Computed values

r2SCAN+rVV10 gives NaSrI3 (P-6) a formation energy of -1.7 eV/atom. r²SCAN gives La2Ni4GeAs3 (P-4m2) a mean Bader basin volume (La) of 20.3 Å³, a mean Bader basin volume (Ni) of 13.4 Å³, a mean Bader basin volume (Ge) of 16.9 Å³ and a mean Bader basin volume (As) of 19.5 Å³. r²SCAN predicts that TiMo6 (R-3m) has an elastic constant (C11) of 387 GPa, an elastic constant (C12) of 172 GPa, an elastic constant (C13) of 191 GPa, an elastic constant (C33) of 351 GPa, an elastic constant (C44) of 129 GPa and an elastic constant (C14) of -27.6 GPa. r²SCAN predicts that LaInGe (Cmcm) has a unscreened plasma energy of free electrons of 3.34 eV, a least unscreened plasma energy over polarisations of 2.64 eV, a lowest plasmon of 12.32 eV, a sunlight absorbed by an opaque piece of 41 %, a daylight through a 10 nm film of 18 % and a width of hyperbolic range of 0.00 eV.